Computed values

| formula | symmetry | functional | remark | result |
|---|---|---|---|---|
| Ca2CuSn6 | Amm2 | r²SCAN | - | mean Bader charge (Ca) 1.38 e; mean Bader charge (Cu) -0.47 e; mean Bader charge (Sn) -0.38 e |
| SiTeSe | C2/m, no. 12 | r2SCAN+rVV10 | - | width of hyperbolic range 1.97 eV; mean interband ε2 from 800 to 2500 nm 1.5 |
| Cu2Pd2Hf3As4 | Pm, no. 6 | r²SCAN | - | electrons per atom (filled shells, Hf 5d) 3.1; band centre from the Fermi level (filled shells, Hf 5d) -3.32 eV; electrons per atom (filled shells, Pd 4d) 9.2; band centre from the Fermi level (filled shells, Pd 4d) -3.86 eV; electrons per atom (filled shells, Cu 3d) 9.7; band centre from the Fermi level (filled shells, Cu 3d) -3.91 eV |
| TmSrCsBr6 | P312, no. 149 | r2SCAN+rVV10 | 4f levels left out | energy above hull 53 meV/atom; density 3.88 g/cm³ |
| Au8GaSi2 | C2/m | r²SCAN | - | nearest neighbours (Au–Si) 2.51 Å; nearest neighbours (Au–Ga) 2.60 Å |
| ScMg2Pd | F-43m | r²SCAN | - | states at the Fermi level 0.74 per eV per atom |
| LaCaSr2Te4 | P2/m, no. 10 | r2SCAN+rVV10 | - | electrons per atom (filled shells, La 5d) 2.2; electrons per atom (filled shells, La 4f) 0.2; band centre from the Fermi level (filled shells, La 4f) -2.84 eV; electrons per atom (filled shells, Te 5s) 1.8; band centre from the Fermi level (filled shells, Te 5s) -12.16 eV; electrons per atom (filled shells, Te 5p) 5.1 |
| Rb4AgCd3F12 | Im-3m | r2SCAN shifted to the HSE06 gap | - | direct absorption at 589 nm 0.71 per μm; efficiency of an ideal solar cell 0.5 μm thick by direct absorption 13.8 % |
| Sc5Ga4Al | P4/mmm | r²SCAN | - | absorption of a small sphere in water (400 to 700 nm) 13 μm²/μm³; absorption of a small sphere in water (700 to 1350 nm) 3.2 μm²/μm³ |
| GaIn3Pt | C2/m, no. 12 | r²SCAN | - | electrons per atom (filled shells, Pt 5d) 9.0; band centre from the Fermi level (filled shells, Pt 5d) -3.75 eV; electrons per atom (filled shells, In 5s) 1.2; band centre from the Fermi level (filled shells, In 5s) -5.15 eV; electrons per atom (filled shells, In 5p) 1.8; band centre from the Fermi level (filled shells, In 5p) -3.60 eV |
| Pd4MgTe | Amm2, no. 38 | r²SCAN | - | states at Fermi level with spin-orbit coupling 0.38 per eV per atom |
| ScIrB4 | Pbam | r²SCAN | - | states at the Fermi level per eV per atom of its element (Sc 3d) 0.35; states at the Fermi level per eV per atom of its element (Ir 5d) 0.40; states at the Fermi level per eV per atom of its element (B 2p) 0.12 |